{"compound": "S_C with added H near the interface of SiO₂ on the 4H polytype of SiC, (112̄0) face", "system": "2.2 Å from interface 1, 4H-SiC side", "method": "DFT-HSE06", "remark": "one site in one model; one charge is only metastable; this method missed its lab check", "transition level above valence band of 4H-SiC (+1/0) [eV]": 3.14}